DFT results

According to r2SCAN+rVV10, non-crystalline tantalum titanium oxide (Ta$_{0.7}$Ti$_{0.3}$O$_{2.35}$) (remark: a learned potential made the glass; this method failed its lab check; its conductivities tend to be low) has a κ$_{AF}$(300 K) of 0.741 W/m-K and a 300 K thermal diffusivity of 0.322 mm²/s. According to r2SCAN+rVV10, amorphous Ti50Al20Te30 oxide (remark: a learned potential made the glass; this method failed its lab check; its conductivities tend to be low) has a κ$_{AF}$(300 K) of 0.845 W/m-K and a 300 K thermal diffusivity of 0.365 mm²/s. According to r2SCAN+rVV10, non-crystalline (Si$_{0.89}$Zr$_{0.11}$)O$_2$ (remark: a learned potential made the glass; the cells have voids; this method failed its lab check; its conductivities tend to be low) has a κ$_{AF}$(300 K) of 0.815 W/m-K and a 300 K thermal diffusivity of 0.485 mm²/s. According to r2SCAN+rVV10, non-crystalline ITO (In:Sn = 78:22) (remark: a learned potential made the glass; this method failed its lab check; its conductivities tend to be low) has a κ$_{AF}$(300 K) of 0.756 W/m-K and a 300 K thermal diffusivity of 0.311 mm²/s. At the r2SCAN+rVV10 level, amorphous Sb38Se62 (remark: a learned potential made the glass; this method failed its lab check; its conductivities tend to be low) shows a κ$_{AF}$(300 K) of 0.181 W/m-K and a 300 K thermal diffusivity of 0.136 mm²/s. According to r2SCAN+rVV10, non-crystalline S-Sb-Ge-Si (29 at.% Sb, 28 at.% Ge and 6 at.% Si, balance S) (remark: a learned potential made the glass; this method failed its lab check; its conductivities tend to be low) has a κ$_{AF}$(300 K) of 0.170 W/m-K and a 300 K thermal diffusivity of 0.121 mm²/s. At the r2SCAN+rVV10 level, amorphous Ge12Se88 (remark: a learned potential made the glass; this method failed its lab check; its conductivities tend to be low) shows a κ$_{AF}$(300 K) of 0.127 W/m-K and a 300 K thermal diffusivity of 0.100 mm²/s. According to r2SCAN+rVV10, amorphous Ga20Si16Ge14S50 (remark: a learned potential made the glass; this method failed its lab check; its conductivities tend to be low) has a κ$_{AF}$(300 K) of 0.271 W/m-K and a 300 K thermal diffusivity of 0.177 mm²/s. At the r2SCAN+rVV10 level, non-crystalline tin gallium zinc oxide (Sn$_{0.71}$Ga$_{0.16}$Zn$_{0.13}$O$_{1.79}$) (remark: a learned potential made the glass; this method failed its lab check; its conductivities tend to be low) shows a κ$_{AF}$(300 K) of 0.803 W/m-K and a 300 K thermal diffusivity of 0.325 mm²/s. At the r2SCAN+rVV10 level, amorphous Y83Si17 oxide (remark: a learned potential made the glass; this method failed its lab check; its conductivities tend to be low) shows a κ$_{AF}$(300 K) of 0.856 W/m-K and a 300 K thermal diffusivity of 0.380 mm²/s. At the r2SCAN+rVV10 level, non-crystalline Al$_{21.8}$Hf$_{19.3}$O$_{34.2}$N$_{24.7}$ (remark: a learned potential made the glass; this method failed its lab check; its conductivities tend to be low) shows a κ$_{AF}$(300 K) of 0.840 W/m-K and a 300 K thermal diffusivity of 0.345 mm²/s. According to r2SCAN+rVV10, amorphous Sb33Ge7S50Se10 (remark: a learned potential made the glass; this method failed its lab check; its conductivities tend to be low) has a κ$_{AF}$(300 K) of 0.183 W/m-K and a 300 K thermal diffusivity of 0.136 mm²/s. At the r2SCAN+rVV10 level, amorphous Si65N18O9C8 at 2.671 g/cm³ (remark: a learned potential made the glass; this method failed its lab check; its conductivities tend to be low) shows a κ$_{AF}$(300 K) of 0.854 W/m-K and a 300 K thermal diffusivity of 0.441 mm²/s. According to r2SCAN+rVV10, non-crystalline ITO (In:Sn = 88:12) (remark: a learned potential made the glass; this method failed its lab check; its conductivities tend to be low) has a κ$_{AF}$(300 K) of 0.785 W/m-K and a 300 K thermal diffusivity of 0.320 mm²/s. According to r2SCAN+rVV10, non-crystalline silicon zirconium phosphorus oxide (Si$_{0.72}$Zr$_{0.23}$P$_{0.05}$O$_{2.025}$) (remark: a learned potential made the glass; this method failed its lab check; its conductivities tend to be low) has a κ$_{AF}$(300 K) of 0.759 W/m-K and a 300 K thermal diffusivity of 0.433 mm²/s. According to r2SCAN+rVV10, non-crystalline tin gallium zinc oxide (Sn$_{0.57}$Ga$_{0.33}$Zn$_{0.1}$O$_{1.735}$) (remark: a learned potential made the glass; this method failed its lab check; its conductivities tend to be low) has a κ$_{AF}$(300 K) of 0.850 W/m-K and a 300 K thermal diffusivity of 0.334 mm²/s.